HSE06 predicts that a (101̄0)-oriented slab of Na₃Sr₃Sb₂Bi (~14 Å thick, indexed on the ordered crystal's axes, outermost Sr replaced by Ca) has a calculated energy gap of 1.02 eV.